An antimony-on-tellurium substitution (site 2 of 4) in Mo<sub>3</sub>Te<sub>8</sub>V (Pmm2) (1 in 16) was studied in HSE03 (remark: doubtful), where its M<sub>tot</sub> per cell equals 1.768 Bohr magnetons and its maximum spin magnetic moment on a single atom equals 1.750 Bohr magnetons.
Au<sub>2</sub>In<sub>2</sub>Sn (P2<sub>1</sub>/m) was studied in r2SCAN meta-GGA, where its length of lattice vector a equals 4.750 Å, its unit-cell parameter b equals 4.763 Å, its c equals 11.01 Å, its mass per unit volume equals 10.13 g cm⁻³, its average distance from each atom to its closest neighbor equals 2.794 Å and its angle β between the conventional lattice vectors a and c equals 102.3 degrees.
the InMg<sub>2</sub>Y<sub>3</sub>(10-10) surface (P-3m1) (9.1 Å film) was studied in rev-vdW-DF2, where its density of electronic states g(E) within roughly 0.2 eV on either side of the Fermi level equals 1.229 states/eV per atom.
Within HSE06 hybrid DFT, a (001) film of CaCrO3 (about 8 Å thick, with S for the outermost O) is found to have a maximum spin magnetic moment on a single atom of 2.485 Bohr magnetons.
CaNi<sub>4</sub>O<sub>8</sub> (R-3m) was studied in r²SCAN+rVV10, where its maximum spin magnetic moment on a single atom equals 1.690 Bohr magnetons.
the CoPt<sub>3</sub>(110) surface (P4/mmm) (7.7 Å film) was studied in r2SCAN meta-GGA (remark: doubtful), where its net magnetic moment μ equals 0.72 μB per atom.
Within DFT (PBEsol), the Au<sub>5</sub>In(110) surface (P2/m) (8.5 Å film) (remark: doubtful: the cells may differ in a second way, such as a distortion that only some of them made, so their differences needn't come from the stated change) is found to have a vacuum work function of 4.84 eV.
A (001)-oriented film of Ag<sub>6</sub>Au<sub>5</sub>Ga (about 12 Å thick ({110} on the underlying tetragonal axes), with Li for the outermost Ag) was studied in DFT (PBEsol), where its vacuum work function equals 3.95 eV.
Within HSE06 hybrid DFT, the Co<sub>2</sub>Ga<sub>4</sub>RuY(10-10) surface (R-3m) (4.7 Å film) (remark: doubtful: it includes the strain energy of another functional's geometry) is found to have a surface energy σ of 1.22 J/m2.
Within DFT-LDA, Mg<sub>5</sub>S<sub>3</sub>Te<sub>2</sub> (Immm) (remark: doubtful: it includes the strain energy of another functional's geometry) is found to have a formation enthalpy of -1.23 eV atom⁻¹.
A gold-on-aluminum substitution in calcium titanate-type magnesium aluminum oxide (1 in 12) was studied in HSE06 hybrid DFT, where its length of lattice vector a equals 2.823 Å, its unit-cell parameter b equals 9.275 Å, its c equals 9.389 Å, its average distance from the dopant site to its 6 nearest neighbors equals 2.122 Å and its relative change in volume per atom equals 3.464 %.
A (001)-oriented film of Cu<sub>3</sub>NiPt<sub>2</sub> (about 11 Å thick (on the ordered crystal's own axes), with Co for the outermost Cu) was studied in r2SCAN meta-GGA, where its net magnetic moment μ equals 0.59 μB per atom.
Within r²SCAN+rVV10, the inverse Heusler CoFe<sub>2</sub>Ge(110) surface (8.0 Å film) is found to have a net magnetic moment μ of 1.65 μB per atom.
Within r2SCAN meta-GGA, the (001) surface of Ti4W (P21/m) (13.8 Å film) is found to have a surface energy σ of 2.06 J/m2.
BaGaIn<sub>2</sub> (Amm2) was studied in DFT (PBEsol), where its volume equals 27.4 Å³/atom.
As<sub>2</sub>CdCs<sub>2</sub>K<sub>2</sub> (R-3m) was studied in SevenNet-l3i5 (machine-learned potential), where its elastic constant C<sub>44</sub> equals 4.31 GPa, its frequency of the highest optical mode at Γ in the computed cell equals 247.7 1/cm, its Poisson's ratio (Voigt–Reuss–Hill average) equals 0.328, its longitudinal wave velocity of the polycrystalline aggregate equals 2.467 km/s, its transverse elastic wave velocity in the polycrystal equals 1.249 km/s and its Debye temperature from elastic constants equals 117.0 K.
Ni2DySi2 (I4/mmm) was studied in PBEsol+U, where its calculated VBM–CBM gap equals 0.00 eV.
A selenium-on-aluminum substitution (site 1 of 2) in strontium dialuminate (SrAl<sub>4</sub>O<sub>7</sub>) (C2/c) (1 in 8) was studied in DFT (PBEsol) (remark: doubtful: the result may have an error that comes from the set-up or the analysis), where its maximum spin magnetic moment on a single atom equals 0.218 Bohr magnetons.
Within HSE06 hybrid DFT, a neutral Mg vacancy (12-fold site) in Ba2Mg17 (R-3m) (38-atom cell, Ba-rich) (remark: doubtful: it includes the strain energy of another functional's geometry) is found to have a ΔE<sub>f</sub> of 0.97 eV.
A neutral Sr vacancy in SrPd4Si (Pmma) (24-atom cell, from the pure elements) was studied in PET-MAD-S 1.6 (machine-learned potential), where its ΔE<sub>f</sub> equals 3.61 eV.
Within r²SCAN+D3(BJ)-ATM, the BiCaLi(100) surface (Pnma) (15.4 Å film) is found to have an electron affinity (EA) of 2.71 eV.
Within r2SCAN meta-GGA, an indium-on-tin substitution in distrontium stannate (Sr<sub>2</sub>SnO<sub>4</sub>) (Cmce) (1 in 4) is found to have a length of lattice vector a of 5.737 Å, a unit-cell parameter b of 12.51 Å, a c of 5.860 Å, an average distance from the dopant site to its 6 nearest neighbors of 2.118 Å and a relative change in volume per atom of 1.089 %.
Zr substituting for La in NaLa2FeO6 (R-3) (1 in 6) was studied in PBEsol+U, where its M<sub>tot</sub> per cell equals 8 Bohr magnetons and its maximum spin magnetic moment on a single atom equals 2.813 Bohr magnetons.
Within DD-r²SCANH, a titanium-on-yttrium substitution in Cl<sub>6</sub>In<sub>2</sub>KY (R3) (1 in 4) is found to have a calculated energy of the lowest unoccupied state relative to the highest occupied state of 4.396 eV, a M<sub>tot</sub> per cell of 1 Bohr magnetons and a maximum spin magnetic moment on a single atom of 0.903 Bohr magnetons.
Within DFT-LDA, a tellurium-on-tantalum substitution in trirutile O<sub>6</sub>Ta<sub>2</sub>V (1 in 8) (remark: not the ground state) is found to have a M<sub>tot</sub> per cell of 11 Bohr magnetons and a maximum spin magnetic moment on a single atom of 2.126 Bohr magnetons.
Within r2SCAN meta-GGA, the GaIn<sub>2</sub>Te<sub>3</sub>(100) surface (C2/m) (19.2 Å film) is found to have a surface energy σ of 0.23 J/m2.
Within r2SCAN meta-GGA, the AgBr<sub>3</sub>(11-20) surface (R-3m) (12.5 Å film) is found to have an electron affinity (EA) of 5.66 eV.
Within MVS, a 2D sheet of Cl<sub>4</sub>NaOTa (C2/m) (2 layers) (remark: doubtful: the cells may differ in a second way, such as a distortion that only some of them made, so their differences needn't come from the stated change) is found to have a calculated direct band gap of 3.870 eV.
Within HSEsol, LuSBr (Pmmn) is found to have a calculated largest E<sub>g</sub> near the Fermi energy of 3.694 eV and a calculated energy of the lowest unoccupied state relative to the highest occupied state of 3.694 eV.
Within r2SCAN meta-GGA, Cu<sub>3</sub>GeMg<sub>2</sub> (R-3m) is found to have a density of electronic states g(E) within roughly 0.4 eV on either side of the Fermi level of 0.248 states/eV per atom.
Within vdW-DF-cx, the (110) surface of Ta2WMn (P4/mmm) (11.0 Å film) is found to have a density of electronic states g(E) within roughly 0.2 eV on either side of the Fermi level of 0.870 states/eV per atom.
Within HSEsol, AgCo<sub>2</sub>F<sub>8</sub>Ni (Cmmm) (remark: not the ground state) is found to have a calculated VBM–CBM gap of 0.00 eV.